Computed values

Task: estimate the r2SCAN+rVV10 result for a 2-atom Sb cluster on Si(100)-(2×1):H with one H on each dimer atom (minimum-energy surface-parallel geometry).
Answer: shortest Sb-Sb distance within the cluster 2.48 Å, shortest distance to a surface H atom 3.17 Å, net Bader charge on the cluster 0.04 e, net Hirshfeld spin moment on the cluster 0.0 μB and adhesion energy against the free cluster frozen in this shape (positive if bound) 0.25 eV

Q: What does r2SCAN+rVV10 give for a 2-atom Sb cluster on Ru(0001), with a quarter layer of O in hcp hollows (2×2) (lowest heaped or upright form) (remark: the slab's magnetism may be an artefact)?
A: The shortest Sb-Sb distance within the cluster is 2.63 Å, the shortest distance to a surface Ru atom is 2.63 Å, the net Bader charge on the cluster is 0.25 e, the net Hirshfeld spin moment on the cluster is 1.2 μB and the adhesion energy against the free cluster frozen in this shape (positive if bound) is 2.30 eV.

Q: What does r2SCAN+rVV10 give for a 6-atom Sb cluster on bare MgO(100) (lowest heaped or upright form)?
A: The shortest Sb-Sb distance within the cluster is 2.86 Å, the shortest distance to a surface O atom is 3.11 Å, the net Bader charge on the cluster is -0.11 e, the net Hirshfeld spin moment on the cluster is 0.0 μB and the adhesion energy against the free cluster frozen in this shape (positive if bound) is 1.07 eV.

Task: estimate the DFT-PBEsol result for a 2-atom antimony nucleus on clean θ-TaN(0001) (Ta-terminated) (energetically best mounded or standing shape).
Answer: shortest Sb-Sb distance within the cluster 2.66 Å, shortest distance to a surface Ta atom 2.77 Å, net Bader charge on the cluster -0.46 e, net Hirshfeld spin moment on the cluster 1.3 μB and adhesion energy against the free cluster frozen in this shape (positive if bound) 3.09 eV